We ran HSE06 hybrid DFT on the Ca 2p3/2 core level of calcium palladium phosphide (CaPd$_{2}$P$_{2}$) (space group I4/mmm, tetragonal) and found that its Fermi-level-referenced binding energy (BE) is 344.90 eV.

We ran HSE06 hybrid DFT on the Zr 3d5/2 core level of zirconium aluminum carbide (Zr$_{2}$Al$_{4}$C$_{5}$) (space group R-3m, rhombohedral) and found that its Fermi-level-referenced binding energy (BE) is 178.28 eV.

We ran r2SCAN meta-GGA on the Ru 3d core level of Ti3RuO8 (space group Immm) (reference: ruthenium, in space group 194) and found that its Fermi-level-referenced binding energy (BE) is 280.69 eV, its core-level binding energy shift is 0.69 eV, its core-level binding energy shift due to initial-state effects is 1.31 eV and its core-level shift due to final-state effects is -0.62 eV.

We ran r2SCAN meta-GGA on the Nb 3d core level of niobium boride (Nb$_{2}$B$_{3}$) (space group Cmcm, orthorhombic) (reference: niobium, in space group 229) and found that its Fermi-level-referenced binding energy (BE) is 203.54 eV, its core-level binding energy shift is 1.24 eV, its core-level binding energy shift due to initial-state effects is 1.14 eV and its core-level shift due to final-state effects is 0.10 eV.

When the B 1s core level of yttrium dodecaboride (space group Fm-3m, cubic) is calculated with HSE06 hybrid DFT, the Fermi-level-referenced binding energy (BE) is 187.15 eV.

When the Sr 3d5/2 core level of strontium rhodium phosphide (SrRh$_{2}$P$_{2}$) (space group I4/mmm, tetragonal) is calculated with HSE06 hybrid DFT, the Fermi-level-referenced binding energy (BE) is 132.50 eV.

When the Mn 2p core level of tau-manganese aluminum (reference: ferromagnetic MnP, in space group 62) is calculated with r2SCAN meta-GGA, the Fermi-level-referenced binding energy (BE) is 638.38 eV, the core-level binding energy shift is -0.32 eV, the core-level binding energy shift due to initial-state effects is -0.72 eV and the core-level shift due to final-state effects is 0.40 eV.

We ran r2SCAN meta-GGA on the Pt 4f core level of Pd4Pt5Cu2 (space group C2/m) (reference: platinum, in space group 225) and found that its Fermi-level-referenced binding energy (BE) is 70.99 eV, its core-level binding energy shift is -0.08 eV, its core-level binding energy shift due to initial-state effects is -0.23 eV and its core-level shift due to final-state effects is 0.16 eV.

When the Si 2p core level of α-diplatinum silicide (reference: silicon, in space group 227) is calculated with r2SCAN meta-GGA, the Fermi-level-referenced binding energy (BE) is 100.28 eV, the core-level binding energy shift is 1.49 eV, the core-level binding energy shift due to initial-state effects is 1.60 eV and the core-level shift due to final-state effects is -0.11 eV.

When the Ga 2p core level of intermetallic Sc$_{2}$MgGa$_{2}$ (space group P4/mbm, tetragonal) (reference: gallium, in space group 64) is calculated with r2SCAN meta-GGA, the Fermi-level-referenced binding energy (BE) is 1115.55 eV, the core-level binding energy shift is -0.85 eV, the core-level binding energy shift due to initial-state effects is -0.65 eV and the core-level shift due to final-state effects is -0.20 eV.

We ran r2SCAN meta-GGA on the Co 2p core level of delafossite CoPdO2 (space group R-3m) (reference: CoTe2, in space group 164) and found that its Fermi-level-referenced binding energy (BE) is 779.68 eV, its core-level binding energy shift is 1.62 eV, its core-level binding energy shift due to initial-state effects is 1.21 eV and its core-level shift due to final-state effects is 0.42 eV.

When the Se 3d5/2 core level of rock-salt ScSe (space group Fm-3m) is calculated with HSE06 hybrid DFT, the Fermi-level-referenced binding energy (BE) is 55.11 eV.